hexagonal vanadium diboride, uniaxial strain ε = +1.5% along [0001] by MACE-MPA-0 (machine-learned potential) -> lowest optical-branch frequency at the BZ center (negative for an imaginary mode) 431.8 cm⁻¹
Ag1 Ba1 O4 P1 in I-4, #82 by r²SCAN+D3(BJ) -> lowest optical-branch frequency at the BZ center (negative for an imaginary mode) -56.11 cm⁻¹, orientationally averaged electronic relative permittivity εr,∞ 2.743, polarization-averaged long-wavelength refractive index 1.656, birefringence n∥ − n⊥ relative to the optic axis -0.031
Pd2 Ta3 in I4/mmm, #139, ε_biax = -2% in the (001) plane by EAM (force field) -> lowest optical-branch frequency at the BZ center (negative for an imaginary mode) 88.68 cm⁻¹
Co4 Mo1 Ti5 in P4/mmm, #123, ε_biax = -0.75% in the (110) plane by MACE-MPA-0 (machine-learned potential) -> lowest optical-branch frequency at the BZ center (negative for an imaginary mode) 54.52 cm⁻¹
Sc3MnIn2 in P4/mmm by HISS (remark: doubtful) -> lowest optical-branch frequency at the BZ center (negative for an imaginary mode) 79.79 cm⁻¹
Ti2MoAlN2 in Imm2 by HISS -> lowest optical-branch frequency at the BZ center (negative for an imaginary mode) 154.3 cm⁻¹
YZnPO in R-3m, +4.5% shear strain between [1-100] and [11-20] by HISS -> lowest optical-branch frequency at the BZ center (negative for an imaginary mode) 92.99 cm⁻¹
As2 Ca1 Sr1 Zn1 in Cmc2_1, #36, +1.6% biaxial strain in (100), no Poisson relaxation by DFT (r2SCAN) -> lowest optical-branch frequency at the BZ center (negative for an imaginary mode) 77.29 cm⁻¹
TaTiGe2Si2 in C2 by DFT (PBEsol) -> lowest optical-branch frequency at the BZ center (negative for an imaginary mode) 124.3 cm⁻¹, electron-phonon coupling strength λ 0.247, electronic mean free path at T = 300 K 15.19 nm
Cs5AgBr4 in I4/mmm by PET-MAD-S 1.6 (machine-learned potential) -> lowest optical-branch frequency at the BZ center (negative for an imaginary mode) 14.21 cm⁻¹
CaO (calcium oxide) in P6_3mc, #186 by r²SCAN+rVV10 -> lowest optical-branch frequency at the BZ center (negative for an imaginary mode) 100.6 cm⁻¹
La1 Mn1 Si1 in P4/nmm, #129 by SevenNet-0 (machine-learned potential) -> lowest optical-branch frequency at the BZ center (negative for an imaginary mode) 58.50 cm⁻¹
Hg1 Li2 Se3 Sn1 Te1 in Cm, #8 by PET-OMat-S (machine-learned potential) -> lowest optical-branch frequency at the BZ center (negative for an imaginary mode) 34.22 cm⁻¹
Ag1 Co4 Nb1 in F-43m, #216 by DFT (r2SCAN) (remark: doubtful) -> lowest optical-branch frequency at the BZ center (negative for an imaginary mode) -117.3 cm⁻¹
Pd5 Ti3 in P4/mmm, #123, ε_biax = -1.5% in the (001) plane by DFT (PBEsol) -> lowest optical-branch frequency at the BZ center (negative for an imaginary mode) 70.88 cm⁻¹
chalcopyrite copper gallium diselenide, ε = +1.6% along [100], all other strain components zero by hybrid DFT (HSE06) -> lowest optical-branch frequency at the BZ center (negative for an imaginary mode) 64.20 cm⁻¹
PtGe (platinum monogermanide) in P2_13, #198 by DFT (r2SCAN) -> lowest optical-branch frequency at the BZ center (negative for an imaginary mode) 34.92 cm⁻¹
ordered CdS0.25Se0.75 in Pm, #6 by DFT (r2SCAN) -> lowest optical-branch frequency at the BZ center (negative for an imaginary mode) 34.17 cm⁻¹
SrAu2SiS3Se in P1 by DFT (r2SCAN) -> lowest optical-branch frequency at the BZ center (negative for an imaginary mode) 29.39 cm⁻¹, orientationally averaged electronic relative permittivity εr,∞ 5.742, polarization-averaged long-wavelength refractive index 2.396
Mo1 Pt4 in I4/m, #87, +1% biaxial strain in (001), no Poisson relaxation by hybrid DFT (HSE06) -> lowest optical-branch frequency at the BZ center (negative for an imaginary mode) 108.0 cm⁻¹
Ga2 Zr1 in Cmcm, #63 by PET-OMAD-S (machine-learned potential) -> lowest optical-branch frequency at the BZ center (negative for an imaginary mode) 76.56 cm⁻¹
Ba2GeO4 (barium orthogermanate) in I4/mmm, #139, ε = +2% along [001], all other strain components zero by DFT (PBEsol) -> lowest optical-branch frequency at the BZ center (negative for an imaginary mode) 98.35 cm⁻¹
C1 Ge1 V2 in C2/m, #12 by SevenNet-0 (machine-learned potential) (remark: doubtful) -> lowest optical-branch frequency at the BZ center (negative for an imaginary mode) 115.0 cm⁻¹
Ti2ZnN MAX phase, ε_biax = +1% in the (0001) plane by PET-MAD-S 1.6 (machine-learned potential) -> lowest optical-branch frequency at the BZ center (negative for an imaginary mode) 81.95 cm⁻¹
ordered AlP0.6Sb0.4 in R3m, #160, ε_biax = -3% in the (10-10) plane by DFT (PBEsol) -> lowest optical-branch frequency at the BZ center (negative for an imaginary mode) 32.66 cm⁻¹
ScO2 in P-1, +3% uniaxial strain along [001], other dimensions held by MACE-MPA-0 (machine-learned potential) -> lowest optical-branch frequency at the BZ center (negative for an imaginary mode) 65.71 cm⁻¹
B4 In1 Sb5 in Imm2, #44 by DFT (PBEsol) -> lowest optical-branch frequency at the BZ center (negative for an imaginary mode) 27.40 cm⁻¹
Al3 Co1 Ni1 Ru1 in P4mm, #99 by hybrid DFT (HSE06) -> lowest optical-branch frequency at the BZ center (negative for an imaginary mode) 138.8 cm⁻¹
ZrMoS4 in Pmmn by HSE06+D3(BJ) -> lowest optical-branch frequency at the BZ center (negative for an imaginary mode) 33.35 cm⁻¹
Ba2 H2 I2 O1 S1 in Cm, #8, using the H2Pb2SOI2 cell parameters by rVV10 -> lowest optical-branch frequency at the BZ center (negative for an imaginary mode) -184.6 cm⁻¹
Mg2Al2S3Te2 in P-3m1, -1.6% biaxial strain in the (0001) plane by MACE-MPA-0+D3(BJ) (machine-learned potential) -> lowest optical-branch frequency at the BZ center (negative for an imaginary mode) 31.39 cm⁻¹
Ag2ZnSnS4 (silver zinc tin sulfide) in I-42m, #121, ε_biax = +1% in the (110) plane by DFT (PBEsol) -> lowest optical-branch frequency at the BZ center (negative for an imaginary mode) 46.51 cm⁻¹